Simulation summary

With DFT-r2SCAN, we obtain for an In atom (with a share of the trapped electrons; neighbours O at 2.14, 2.14, 2.16 and 2.45 Å; nearest metal In at 2.88 Å; 3.1 Å from the defect) at interstitial H (charge -1; as a hydroxyl; nearest metals In at 2.4 Å, In at 2.5 Å, In at 2.6 Å, In at 2.8 Å and In at 3.1 Å) in amorphous In2O3 (remark: a learned potential made the glass; the structure isn't a minimum in HSE06; metals trap two of the electrons, and in HSE06 such forms are almost never as stable as charge +1; includes a lasting rearrangement of the glass) a n_s(defect) − n_s(no defect) within the same atom's sphere of 0.12.
Calculations on a Cl atom (bonded to 3 Pt of the surface) of reacted SiMe3Cl (split into C3H9Si (on Pt) and Cl (on Pt)) on clean Pt(111) (adsorbate coverage of 0.94 per nm²) with r2SCAN ΔSCF on r2SCAN+rVV10 geometries (remark: its lab check passed, but had no case like this; other products may be lower) yield a Cl 2p3/2 core-level binding energy relative to E_F (calibrated against one experimental peak) of 198.43 eV.
With PBE0-D3(BJ)//ωB97X-D3(BJ), we obtain for the gas-phase dissociative ionization e⁻ + NHiPr → (CH3)2CNH + H⁺ + 2 e⁻ (parent molecule: isopropylaminyl radical) (remark: not checked against measurements) a 0 K thermochemical threshold energy of 14.68 eV.
With (RPA+rSE)@PBEsol//r2SCAN+rVV10, we obtain for the reaction HCl(g) → HCl(surface, split or whole) on hydroxylated low-quartz SiO2(0001) with 9.7 × 10^14 cm⁻² geminal silanols, after adsorbing 0.7 × 10^14 cm⁻² HCl (1.44 nm² surface cell) (remark: not checked against measurements) a mean ΔE_rxn from zero up to this coverage of -0.20 eV.
Calculations on the isolated neutral C–Ru diatomic system (most stable electronic state found) with scalar-relativistic r2SCAN yield an E(HOMO) at a distance of 1 Å of -3.41 eV, an E(HOMO) at a distance of 1.1 Å of -3.39 eV, an E(HOMO) at a distance of 1.2 Å of -3.43 eV, an E(HOMO) at a distance of 1.3 Å of -3.50 eV and an E(HOMO) at a distance of 1.4 Å of -3.60 eV.
Calculations on the gas-phase reaction NbF5(PH3) → NbF5 + PH3 with a collision-limit estimate on PBE0-D3(BJ) (remark: not checked against measurements) yield a log10 of the upper limit to the high-pressure-limit rate constant (s⁻¹) at 200 °C of 12.0 and a log10 of the upper limit to the high-pressure-limit rate constant (s⁻¹) at 300 °C of 12.9.
Calculations on the gas-phase dissociative ionization e⁻ + SiMe2Cl → SiMeCl + CH3⁺ + 2 e⁻ with B2GP-PLYP-D3(BJ)//ωB97X-D3(BJ) (remark: not checked against measurements) yield a 0 K thermochemical threshold energy of 12.18 eV.
With harmonic transition-state theory on r2SCAN+rVV10//rev-vdW-DF2, we obtain for the surface dissociation step CH2CC* + * → CHCC* + H* on Al/Co-terminated CoAl(110) (remark: the same calculation in rev-vdW-DF2 missed its lab check on barriers; the slab's lower magnetic state isn't used) a log10 of the forward rate constant in s⁻¹ at 200 °C of 5.3, a log10 of the forward rate constant in s⁻¹ at 300 °C of 6.5, a log10 of the forward rate constant in s⁻¹ at 400 °C of 7.3 and a base-10 logarithm of the per-site reverse rate constant in s⁻¹ at 300 °C and unit coverages of 5.1.
Calculations on the phosphorus-vacancy pair (P_Si–V_Si) in zinc-blende Si0.5Ge0.5 (an ordered alloy, charge 0, spin 1/2, about C1 symmetry, nucleus: Si with 4 Ge at 2.40 to 2.41 Å, 2.41 Å from the atom with the most spin) with DD-PBE0 on HSE06 geometries (remark: the ground state is unsure; the isotropic part lacks core polarization) yield an isotropic hyperfine constant a(²⁹Si) of -15.3 MHz and a ²⁹Si dipolar hyperfine coupling T (A∥ = a_iso + 2T) of -4.36 MHz.
With optB88-vdW//rev-vdW-DF2, we obtain for CH3CH(CH3)NCHCH3(ads) on CoSi2(111) with Si termination (remark: the same calculation in rev-vdW-DF2 missed its lab check on binding energies) a harmonic Gibbs free energy of adsorption at 10 Pa and 200 °C of 0.24 eV, a harmonic Gibbs free energy of adsorption at 10 Pa and 300 °C of 0.54 eV and a harmonic Gibbs free energy of adsorption at 10 Pa and 400 °C of 0.84 eV.
Calculations on Zn/Si co-substituted wurtzite AlN with cation-site fractions of 16.7% Zn and 16.7% Si ((0001)-oriented film at -1% biaxial strain, single Al32Zn8Si8N48 special quasirandom structure) with HSE06 on r2SCAN+rVV10 geometries (remark: this method missed its lab check) yield a calculated band gap (counting any defect levels) of 4.00 eV.
Calculations on substitutional Si on the In site in freestanding InSe monolayer with rev-vdW-DF2 (remark: depends on the cell's size; a lower bound, as the guest's own compounds aren't counted; not checked against measurements) yield a formation energy at q = 0 under indium-rich conditions with diamond-cubic silicon as the Si source of 1.23 eV and a formation energy at q = 0 under selenium-rich conditions with diamond-cubic silicon as the Si source of 0.35 eV.
With ωB97M-V/SMD//B3LYP-D4 with no outer waters, we obtain for aqueous [VF(H2O)5]⁺ (octahedral, quartet) a q_IAO(V) of 1.16 e, a fluorine ligand partial charge from intrinsic atomic orbital analysis of -0.78 e, an average intrinsic atomic orbital (IAO) charge per coordinated water molecule of 0.12 e, a q_IAO(most positive H) of 0.432 e and a N_α − N_β on V of 2.93.
Calculations on CHCHCHC adsorbed on Al-terminated θ-CuAl2(001) with rev-vdW-DF2 yield a q_ads (Bader) of -3.11 e, an adsorption-induced work function shift Δφ for a surface area of 1.46 nm² per adsorbate of -0.17 eV and a highest adsorbate normal-mode frequency (harmonic approximation) of 3007 cm^-1.
Calculations on a Ga atom (bonded to 4 O; 3.25 Å from the defect) at an O vacancy holding one H (charge +1; as H on metal; the missing O was bonded to 1 In, 1 Ga and 1 Zn; nearest metals Ga at 1.6 Å, In at 2.1 Å, Zn at 2.4 Å, Zn at 3.2 Å and Zn at 3.3 Å) in a-In–Ga–Zn–O with cation ratio In:Ga:Zn = 1:1:2 with DFT-r2SCAN (remark: such values missed their lab check; a learned potential made the glass) yield a C_Q (e²qQ/h) of ⁷¹Ga of -18.1 MHz and an asymmetry parameter of the nuclear quadrupole interaction of 0.56.
Calculations on the Si–O bond-breaking reaction of the SiO2 model cluster Si(OSiH3)2F-OSiH3 with HF and H3PO4 in water (3 additional explicit water molecules, 1 M preassociated etchant, associative pathway) with ωB97M-V/C-PCM//B3LYP-D4 (remark: this method missed its lab check; in ωB97M-V/SMD it lies below a neighboring minimum, so is no barrier from that side) yield a relative free energy of the second transition structure (H transfer) at 25 °C, with the sum of the isolated reactants set to zero of 58.9 kJ/mol.
Calculations on an ordered monolayer of the carboxylic acid C3H6O2 (R-COOH → RCOO* + H*, R = ethyl, H* on a surface anion) on HfO2(001) (monoclinic, clean surface) (packing density 3.79 molecules/nm², 1 per supercell) with BEEF-vdW on rev-vdW-DF2 geometries (remark: this kind of calculation missed its lab check; such changes were mostly too negative; includes a rearrangement of the surface) yield a ΔΦ (vacuum level shift, no band bending) of -1.87 eV.
With LAK on r2SCAN geometries, we obtain for a Zn atom (neighbours O at 1.93, 1.94 and 1.97 Å; nearest metal Ga at 2.95 Å; 2.34 Å from the defect) at an O vacancy (charge +1; the missing O was bonded to 2 Ga and 1 Zn; nearest metals Ga at 1.5 Å, Zn at 2.3 Å, Ga at 2.4 Å, Ga at 3.0 Å and Zn at 3.5 Å) in amorphous oxide of Ga and Zn in the atomic ratio 5:1 (remark: a learned potential made the glass; this form is never the stable one in HSE06) a s contribution to the local spin moment in the PAW sphere of 0.005 electrons, a p-projected spin density integrated over the atomic PAW sphere of 0.010 electrons and a l = 2 spin population in the atom's PAW augmentation sphere of 0.009 electrons.
Calculations on the gas-phase ion-pair formation e⁻ + BH(NMe2) → BH⁻ + NMe2⁺ + e⁻ with ωB97M-V//ωB97X-D3(BJ) (remark: not checked against measurements; a ground state's spin is unsure; the ion is taken intact, though it has a lower isomer) yield a 0 K thermochemical threshold energy of 13.26 eV.
Calculations on an O atom (bonded to 4 In; 3.12 Å from the defect) at interstitial H (charge -1; as a hydroxyl; nearest metals In at 2.5 Å, Zn at 2.6 Å, In at 2.7 Å, In at 2.9 Å and In at 2.9 Å) in amorphous oxide of In and Zn in the atomic ratio 2:1 with DFT-r2SCAN (remark: not checked against measurements; a learned potential made the glass; it may ionize in a larger cell; metals trap two of the electrons, and in HSE06 such forms are almost never as stable as charge +1; includes a lasting rearrangement of the glass; without the cell's charged background, about 0.2 eV higher per unit of positive charge; with the core hole its sign may differ) yield a ΔE_B(O 1s, initial state) with respect to the pristine-film O average of -0.15 eV and an O 1s binding energy shift without final-state effects, relative to the same atom in the absence of the defect of -0.64 eV.
Calculations on Si3N4 (P63/m) (β-Si3N4 type, pure shear stress on the (11-20) plane in the [0001] direction) with DFT-r2SCAN yield a stored elastic energy under 1.4% shear deformation of 0.7 meV/atom, a stored elastic energy under 3.5% shear deformation of 4.4 meV/atom, a stored elastic energy under 7% shear deformation of 17.4 meV/atom, a stored elastic energy under 10.5% shear deformation of 38.7 meV/atom, a stored elastic energy under 14% shear deformation of 68.1 meV/atom and a stored elastic energy under 17.5% shear deformation of 105.0 meV/atom.
With HSE06//r2SCAN+rVV10, we obtain for the removal of one surface atom as GaF3(g) on rearranged fluorinated β-Ga2O3(010) (terminal F and μ-F) + 2.9 adsorbed HF/nm² (1.37 nm² surface cell) (remark: not checked against measurements; a rebuilt layer, which a real surface needn't reach; an upper bound) a lowest-energy removal cost among the sites examined, any ligands taken off the surface of 3.01 eV.
With rev-vdW-DF2//r2SCAN+rVV10, we obtain for the reaction Hf(NMe2)3* → Hf(NMe2)2* + NMe2* (further dissociation; following Hf(NMe2)4 → Hf(NMe2)3* + NMe2*; the grafted Hf is bonded to three O of the surface) on bare monoclinic ZrO2(-111) (1.33 nm² cell) (remark: not checked against measurements) a ΔE_rxn of 1.28 eV.
With optB88-vdW//rev-vdW-DF2, we obtain for *HCOOH + *F → *HCOO + *HF on Mo(110) (remark: the same calculation in rev-vdW-DF2 missed its lab check; the top lies below the separated reactants or products) an activation energy relative to the separately adsorbed reactants of 0.40 eV.
Calculations on H2O adsorbed on a full inhibitor layer of bis(dimethylamino)dimethylsilane (bound by SiMe2(NMe2)2 → SiC6H17N2* + ½ H2; 0.7 per nm²) on clean Co(0001) (1.47 nm² supercell) with RPBE//r2SCAN+rVV10 (remark: r2SCAN+rVV10 missed its lab check on layers' densities and losses) yield a ΔE_ads for the molecularly adsorbed state (negative = stable) of 0.02 eV.
With DFT-HSE06, we obtain for a vacancy of Ge in rutile GeO2 (P42/mnm) (charge -3, spin 1/2, about C1 symmetry, nucleus: O with 3 Ge at 1.87 to 1.91 Å, 2.67 Å from the atom with the most spin) a p-projected spin magnetization within the atom's PAW sphere of 0.014 electrons.
Calculations on a Zn atom (bonded to 4 O; to 5 O without the defect; 3.08 Å from the defect) at an O vacancy (charge +2; the missing O was bonded to 2 Ga and 1 Zn; nearest metals Zn at 2.1 Å, Ga at 2.3 Å, Ga at 2.8 Å, Zn at 3.1 Å and In at 3.1 Å) in a-In–Ga–Zn–O with cation ratio In:Ga:Zn = 2:1:2 with DFT-r2SCAN (remark: such values missed their lab check; a learned potential made the glass; the sign means little, as η is near 1) yield a ⁶⁷Zn quadrupole coupling C_Q (eQV_zz/h) of 25.9 MHz and an asymmetry parameter of the nuclear quadrupole interaction of 0.97.
With DFT-PBEsol, we obtain for a 3-atom Mo cluster on monolayer 1T-HfS2 (unreacted with the surface) (remark: the same calculation in r2SCAN+rVV10 missed its lab check; rests on an intact structure that is metastable against reacting with the surface) an energy of the heaped or upright form less the flat-lying form of -0.23 eV.
With BEEF-vdW on rescaled rev-vdW-DF2 geometries, we obtain for Ru/Si-terminated RuSi(110) (CsCl structure) with one Si atom at a depth of 4.2 Å replaced by S (remark: the same calculation in rev-vdW-DF2 missed its lab check on pure metals) a substitution energy ΔE_sub (S reservoir: H2S gas minus H2, Si reservoir: solid Si) of 2.24 eV.
With DFT-r2SCAN, we obtain for an indium vacancy (V_In) in CuAu-type In0.5Ga0.5As (ordered alloy, ground-state structure in each charge state) (remark: not checked against measurements) a relaxation volume for q = -1, E_F at the VBM of -26.8 Å3, a relaxation volume (charge state -1, electron reservoir at the CBM) of -42.2 Å3, a strain derivative of the defect formation energy, dE_f/dε, for biaxial tension in the (001) plane, q = -1, E_F at the VBM of 246 meV/% and a sensitivity of the formation energy to tensile strain along [100] of the tetragonal unit cell with transverse directions stress-free, charge state -1, E_F = VBM of 121 meV/%.
With scalar-relativistic CCSD(T), we obtain for the isolated neutral Be–Re diatomic system (lowest state found, E(AB) − E(A) − E(B)) (remark: not checked against measurements) an interaction energy at a separation of 0.15 Å of 8809.8 eV, an interaction energy at a separation of 0.2 Å of 4851.5 eV, an interaction energy at a separation of 0.25 Å of 2948.7 eV, an interaction energy at a separation of 0.3 Å of 1927.1 eV, an interaction energy at a separation of 0.35 Å of 1314.3 eV and an interaction energy at a separation of 0.4 Å of 918.9 eV.
With HSE06 (relaxed in HSE06), we obtain for V_O in amorphous In-Ga-O (In:Ga = 3:1 at. ratio) (sample-averaged value) (remark: a learned potential made the glass; not checked against measurements) a long-range diffusion barrier relative to the most stable site, q = +2 of 1.45 eV.